Calculated properties

formula	symmetry	method	remark	calculated band gap [eV]	observed
Pb2O3	P21/c	LAK	-	1.44	-
monoclinic CuO	C2/c	r2SCANh	it relaxed far from the starting structure	1.80	-
β-NaFeO2-type lithium thioindate	-	DFT-PBEsol	-	2.23	band gap 3.57 eV (orthorhombic)
CsCdInTe3	C2/c	hybrid DFT (HSE06)	-	2.04	band gap 1.78 eV (monoclinic)